First-principles data

Formula, System, Method, Remark, NQCC C_Q for ¹⁷O [MHz]
"a-InGaZnO4 (low density, 5.53 g/cc)", "O atom (bonded to 3 In and 1 Ga at 1.88 to 2.44 Å), defect-free, melt-quenched sample 1", LAK on r²SCAN geometries, such values missed their lab check; a learned potential made the glass, 2.99